{"formula": "PdLa", "sg": "Cmcm, #63", "case": "(111) top surface, current along [1-10], single crystal with fully diffuse surfaces", "xc": "r2SCAN + a Boltzmann size-effect model", "remark": "not checked against measurements; its bulk resistivity comes from a calculation that missed its lab check", "thin-film resistivity at 295 K (5 nm thick) [μΩ cm]": 48.2, "thin-film resistivity at 295 K (10 nm thick) [μΩ cm]": 38.6, "thin-film resistivity at 295 K (20 nm thick) [μΩ cm]": 33.8}
{"formula": "InCuPt2", "sg": "P4/mmm, #123", "case": "(100) top surface, current in that plane and perpendicular to [001], single crystal with fully diffuse surfaces", "xc": "r2SCAN + a Boltzmann size-effect model", "remark": "not checked against measurements; its bulk resistivity comes from a calculation that missed its lab check", "thin-film resistivity at 295 K (5 nm thick) [μΩ cm]": 23.3, "thin-film resistivity at 295 K (10 nm thick) [μΩ cm]": 16.7, "thin-film resistivity at 295 K (20 nm thick) [μΩ cm]": 12.9}
{"formula": "α-MoSi2", "sg": "I4/mmm", "case": "(100) top surface, current along [010], single crystal with fully diffuse surfaces", "xc": "r2SCAN + a Boltzmann size-effect model", "remark": "not checked against measurements; its bulk resistivity comes from a calculation that missed its lab check", "thin-film resistivity at 295 K (5 nm thick) [μΩ cm]": 63.6, "thin-film resistivity at 295 K (10 nm thick) [μΩ cm]": 44.9, "thin-film resistivity at 295 K (20 nm thick) [μΩ cm]": 33.3}
{"formula": "D022 titanium trialuminide", "case": "averaged over orientations, single crystal with fully diffuse surfaces, D022 structure", "xc": "r2SCAN + a Boltzmann size-effect model", "remark": "not checked against measurements; its bulk resistivity comes from a calculation that missed its lab check", "thin-film resistivity at 295 K (5 nm thick) [μΩ cm]": 22.4, "thin-film resistivity at 295 K (10 nm thick) [μΩ cm]": 16.2, "thin-film resistivity at 295 K (20 nm thick) [μΩ cm]": 12.8, "thin-film resistivity at 295 K (50 nm thick) [μΩ cm]": 10.7}